{"compound": "hydroxylated ZrO2 (monoclinic) (001), 7.5 bridging OH/nm^2", "system": "reaction O-H* + Ti(OiPr)4 → O-Ti(OiPr)3* + iPrOH (first ligand exchange), A = 1.07 nm² per surface cell", "method": "r²SCAN+rVV10", "remark": "this method missed its lab check on barriers; crowded by its periodic images", "activation barrier from the adsorbed state [eV]": 0.19, "transition-state energy relative to the separated reactants [eV]": -2.26, "activation energy of the reverse reaction starting from the adsorbed products [eV]": 0.00}
{"compound": "Cl-terminated Si(111) (one Cl per surface Si atom)", "system": "etch step (*Si)3SiCl + MeOH(g) → (*Si)3Si(OCH3) + HCl(g) (MeOH replacing Cl), simulation cell of 1.15 nm²", "method": "HSE06-D3(BJ)//r²SCAN+rVV10 with a CCSD(T) cluster correction", "remark": "r2SCAN+rVV10 missed its lab check on barriers", "energy barrier from the adsorbed reactants to the transition state [eV]": 1.80, "transition-state energy relative to the separated reactants [eV]": 1.61, "reverse barrier height measured from the adsorbed product state [eV]": 1.75, "ΔE_overall (maximum of later-state minus earlier-state energy, incl. desorption) [eV]": 1.80}
{"compound": "amorphous SiO2 with 4.1 OH per 100 Å² of surface", "system": "reaction O-H* + LaCp3 → O-La(C5H5)2* + CpH (LaCp3 = tris(cyclopentadienyl)lanthanum), A = 1.45 nm² per cell", "method": "ωB97M-V//r²SCAN+rVV10", "remark": "r2SCAN+rVV10 missed its lab check on barriers; one patch of a glass that a learned potential made; the slab has a lower form", "Ea from the adsorbed state [eV]": 0.79, "transition-state energy relative to the separated reactants [eV]": -0.80}
{"compound": "pristine Cu(111)", "system": "reaction C5HF6O2* + H2O → Hhfac + OH* at a full inhibitor layer of hexafluoroacetylacetone (enol) (bound by Hhfac → C5HO2F6* + ½ H2; 2.7 per nm²), A = 1.48 nm² per cell", "method": "optB88-vdW//r²SCAN+rVV10", "remark": "r2SCAN+rVV10 missed its lab check on layers' densities and losses; includes a rearrangement of the surface", "Ea from the adsorbed state [eV]": 1.07}
{"compound": "pristine W(110)", "system": "reaction MoCl5 → MoCl4* + Cl*, A = 1.13 nm² per cell", "method": "r²SCAN+rVV10", "remark": "this method missed its lab check on barriers; a lower, reacted state exists", "Ea from the adsorbed state [eV]": 0.03}
{"compound": "hydroxylated (0001) surface of α-Al2O3 with a bridging OH density of 15.3 nm⁻²", "system": "reaction O-AlMe2* + O3 → O-AlMe(OOOMe)* (oxidant's insertion; following O-H* + AlMe3 → O-AlMe2* + CH4; the grafted Al is bonded to one O and one OH of the surface), A = 1.37 nm² per surface cell", "method": "r²SCAN+rVV10", "remark": "not checked against measurements; a barrierless path may exist; a lower path may exist; a spin crossing wasn't calculated; its electronic state is in doubt; one determinant describes ozone poorly; the surface has already gained unpaired spins", "activation barrier from the adsorbed state [eV]": 0.24, "overall reaction barrier, maximum energy rise from any state to a subsequent state [eV]": 0.24}
{"compound": "amorphous silicon oxycarbide with 9% C and no H (modelled as Si42C10O64)", "system": "reaction Si-O + H2 → Si-H + H-O of one molecule with one Si-O bond, at the bond with the lowest transition state found", "method": "rev-vdW-DF2 on r²SCAN+rVV10 geometries", "remark": "barely checked against measurements; the glass is a bond-switching model; probably about 0.2 eV too low, to judge by coupled cluster on molecules", "ΔE‡ relative to the molecule's lowest minimum beside the bond [eV]": 1.63}
{"compound": "Si-H/NH-terminated β-Si3N4(0001) (6.0 and 6.0 nm⁻², respectively)", "system": "reaction BuSH → SBu* + H* (by S-H scission, opening one of the surface's Si-N bonds; BuSH = butanethiol), A = 1.50 nm² per cell", "method": "optB88-vdW//r²SCAN+rVV10", "remark": "r2SCAN+rVV10 missed its lab check on barriers; a lower path may exist", "Ea from the adsorbed state [eV]": 1.91, "transition-state energy relative to the separated reactants [eV]": 1.23}
{"compound": "amorphous MoO3 with 4.1 OH/nm² (model of the native oxide on Mo)", "system": "reaction OH* + Hacac → acac* + H2O (Hacac = acetylacetone (enol)), A = 1.46 nm² per cell", "method": "optB88-vdW//r²SCAN+rVV10", "remark": "r2SCAN+rVV10 missed its lab check on barriers; a structure isn't fully relaxed; one patch of a glass that a learned potential made", "Ea from the adsorbed state [eV]": 0.48}
{"compound": "amorphous HfO2 with 6.7 OH per 100 Å² of surface", "system": "reaction C3H9OSi* + H2O → C3H10OSi + OH* at a full inhibitor layer of hexamethyldisilazane (bound by SiMe3(NHSiMe3) + H* → SiC3H9* + SiC3H11N; 2.5 per nm²), A = 1.19 nm² per cell", "method": "rev-vdW-DF2//r²SCAN+rVV10", "remark": "r2SCAN+rVV10 missed its lab check on layers' densities and losses; one patch of a glass that a learned potential made", "Ea from the adsorbed state [eV]": 0.99, "transition-state energy relative to the separated reactants [eV]": 0.14, "reaction energy before product desorption, relative to the separated reactants [eV]": -0.17, "ΔE, separated reactants → separated products [eV]": 0.45, "desorption energy of the gaseous by-product [eV]": 0.61}
{"compound": "Si0.5Ge0.5(100)-(2×1) with one F per dimer atom", "system": "etch step F2(g) → F (on a further Si and a further Ge) + F (on its neighbour Ge), with the surface's Si-Ge parted (the first reaction of F2 near the Ge-Ge back bond of (*Ge)2(*SiF)GeF), surface area of 1.22 nm² per cell", "method": "r²SCAN+rVV10", "remark": "this method missed its lab check on barriers; another bond may react more easily; one random arrangement of the alloy", "intrinsic activation energy (relative to the adsorbed reactant) [eV]": 0.05, "transition-state energy relative to the separated reactants [eV]": -0.22, "transition-state energy relative to the final state, ETS − EFS [eV]": 4.84, "overall activation energy, taken as the largest climb from any state to a later one [eV]": 0.05}
{"compound": "borophosphosilicate glass with three B and two P to 14 Si (modelled as Si28B6P4O75)", "system": "reaction Si-O + NH3 → Si-NH2 + H-O of one molecule with one Si-O bond, at one 1.64 Å bond picked as typical, with the attacked Si bonded to 4 O, and the leaving O to 2 Si at an angle of 128° to the bond", "method": "r²SCAN+rVV10", "remark": "barely checked against measurements; the glass is a bond-switching model; other bonds change too; probably about 0.2 eV too low, to judge by coupled cluster on molecules; includes the molecule's move from another atom, where it may react more easily", "ΔE‡ relative to the molecule's lowest minimum beside the bond [eV]": 2.66}
{"compound": "amorphous Ta2O5 with 4.7 OH per 100 Å² of surface", "system": "reaction [C5H7O2]* + Ru(EtCp)2 → EtCp* + [C5H7O2]Ru(EtCp)* (Ru(EtCp)2 = bis(ethylcyclopentadienyl)ruthenium) at a full inhibitor layer of acetylacetone (enol) (bound by Hacac + OH* → C5H7O2* + H2O; 3.1 per nm²), A = 1.27 nm² per cell", "method": "rev-vdW-DF2//r²SCAN+rVV10", "remark": "not checked against measurements; a higher saddle may lie on the way; crowded by its periodic images; from a constrained structure, not a true saddle; one patch of a glass that a learned potential made; the constraint may raise the top; the slab has a lower form", "Ea from the adsorbed state [eV]": 4.41}
{"compound": "β-ZrF4(100) with one ZrF4 adunit", "system": "ligand transfer F* + SiCl2(CH3)2 → Cl* + SiFCl(CH3)2, which hands Cl to the added Zr atom (originally bonded to 6 F), surface area of 1.54 nm² per cell", "method": "ωB97M-V//r²SCAN+rVV10", "remark": "r2SCAN+rVV10 missed its lab check on barriers", "intrinsic activation energy (relative to the adsorbed reactant) [eV]": 0.64, "transition-state energy relative to the separated reactants [eV]": -0.02, "Ea,rev (from the adsorbed products) [eV]": 0.88, "max_(i<j) (Ej − Ei) along the reaction path, including desorption [eV]": 0.92}
{"compound": "H-covered Si(001)-2×1, with one C atom just under the site", "system": "reaction H* + H* → H2(g) (recombinative desorption) at neighbouring atoms of two dimers in one row (Si-H and Si-H), 2.36 nm² cell", "method": "ωB97M-V//r²SCAN+rVV10 with a CCSD(T) cluster correction", "remark": "r2SCAN+rVV10 missed its lab check on barriers", "reaction barrier [eV]": 3.10}
{"compound": "pristine Mo(110)", "system": "reaction C6H9* + H2 → hexyne + H* at a full inhibitor layer of 3-hexyne (bound by hexyne → C6H9* + ½ H2; 3.3 per nm²), A = 1.54 nm² per cell", "method": "RPBE//r²SCAN+rVV10", "remark": "r2SCAN+rVV10 missed its lab check on layers' densities and losses; a lower path may exist; the reference surface relaxed to a lower form; the saddle covers only part of the step; the saddle may be that of another motion; the top comes before the co-reactant splits", "Ea from the adsorbed state [eV]": 0.50, "transition-state energy relative to the separated reactants [eV]": 0.71}